Crystal  Symmetry  Functional  net spin moment [μB per atom]
copper(III) oxide  Fdd2, No. 43  r2SCAN  0.00